According to GGA-PBEsol, D03 NiFe3 has a lattice parameter a of 5.620 Å, a ρ of 8.464 g/cm³, an average nearest-neighbor distance of 2.434 Å and an average nearest-neighbor distance around Ni (CN = 8) of 2.434 Å.

At the HISS level, a freestanding sheet of PtHf3Se8 (C2/m) (1-layer slab) shows a valence band maximum below the vacuum level of 6.09 eV.

According to r²SCAN, a Cd atom occupying a Zn lattice site (site 3 of 8) in Zn2SSe (P1) (1 in every 16 substituted) has a lattice parameter a of 3.927 Å, a lattice parameter b of 7.538 Å, a cell parameter along the c axis of 12.22 Å and an average distance from the dopant site to its 4 nearest neighbors of 2.543 Å.

At the r2SCAN+rVV10 level, SnTiO3 (P-1) shows a lattice parameter a of 5.061 Å, a lattice parameter b of 5.061 Å and a cell parameter along the c axis of 7.445 Å.

According to r2SCAN+rVV10, neutral antisite B on the N sublattice in NiCoY2B2N2 (P-4m2) (cell size N_atoms = 32) has a mean density of states in a window of roughly ±0.4 eV centred on EF of 0.267 states/eV per atom.

At the HSE level, a (110) slab of Zn2RuHf3 (P4/mmm) (9.1 Å thick layer) (remark: doubtful: it includes the strain energy of another functional's geometry) shows a surface energy per unit area of 1.96 J m-2.

At the DFT-LDA level, SnCa3Se4 (P4/mmm) (remark: doubtful: it includes the strain energy of another functional's geometry) shows a heat of formation of -1.66 eV atom⁻¹.

According to r²SCAN, a (110) slab of AlCoVTi (F-43m) (8.4 Å thick layer) (remark: doubtful) has a vacuum work function of 4.34 eV.

According to HSE, a (110) slab of RuHfSc4 (P4/mmm) (9.0 Å thick layer) has a calculated E_gap of 0.00 eV.

At the TM level, CaBaO2 (P4/mmm) shows a volume per atom of 18.0 A^3/atom.

At the HSE level, a Ni atom occupying a Cd lattice site in orthorhombic CdP2 (1 in every 8 substituted) (remark: doubtful: it includes the strain energy of another functional's geometry) shows an energy of substitution of 1.04 eV.

At the PET-MAD-S 1.6 (machine-learned potential) level, a neutral Ge vacancy in PtHfGe (Pnma) (24-atom cell, μi = μi(pure element)) shows an E_form of 1.54 eV.

According to optB88-vdW, a (010) slab of CrAgSrTe3 (P21/m) (8.4 Å thick layer) has a largest local spin magnetic moment μ_spin of 3.451 Bohr magnetons.

At the r2SCAN+rVV10 level, a neutral Fe vacancy (site 3 of 3) in Fe7Ga (I4/mmm) (32-atom cell, Ga-rich) (remark: doubtful: it includes the strain energy of another functional's geometry) shows an E_form of 1.84 eV.

According to GGA-PBEsol, Mg8NiPd5Cu2 (P2/m) has a mean density of states in a window of roughly ±0.4 eV centred on EF of 0.393 states/eV per atom and an alloy formation enthalpy from the R-3m parent compounds Mg4Pd3Cu and Mg4Ni3Cu of 4.428 meV/atom.

At the RS-DDH level, neutral H in an interstitial position in Zn3HgCd2Se6 (P3m1) (cell size N_atoms = 36) shows a calculated largest energy gap near the Fermi level of 0.492 eV and a calculated gap between the highest occupied and lowest unoccupied levels of 0.000 eV.

At the HSE level, a neutral Ni interstitial in SrNiGe2 (P2/m) (32-atom cell) shows a mean density of states in a window of roughly ±0.4 eV centred on EF of 0.319 states/eV per atom.

At the GGA-PBEsol level, neutral antisite Y on the Ir sublattice in Ir4YSr (F-43m) (cell size N_atoms = 24) shows a mean density of states in a window of roughly ±0.4 eV centred on EF of 0.716 states/eV per atom.

According to HSE, neutral antisite Cd on the Hg sublattice (site 2 of 3) in HgCdSe2 (P3m1) (36-atom cell, μi = μi(pure element)) (remark: doubtful: it includes the strain energy of another functional's geometry) has an E_form of -0.91 eV.

At the BEEF-vdW level, a (110) slab of Co3WTi4 (P4/mmm) (10.7 Å thick layer) shows a vacuum work function of 4.39 eV.

At the HSE level, Sc2CrSbO8 (Cmmm) shows a calculated largest energy gap near the Fermi level of 1.585 eV, a calculated gap between the highest occupied and lowest unoccupied levels of 1.585 eV and a largest local spin magnetic moment μ_spin of 1.110 Bohr magnetons.

At the WC level, the (110) surface of TiMn2Al (Fm-3m) (10.4 Å film) (remark: doubtful) shows a mean density of states in a window of roughly ±0.2 eV centred on EF of 0.972 states/eV per atom, a spin polarisation near the Fermi level of -47.18 % and a largest local spin magnetic moment μ_spin of 2.844 Bohr magnetons.

At the r²SCAN level, a (001) slab of SnSrRb2Te4 (I-42m) (11.9 Å thick layer) shows an electron affinity χ of 4.00 eV.

At the GGA-PBEsol level, Cu2Ca3SrSb2 (P-4m2) shows a heat of formation of -0.53 eV atom⁻¹.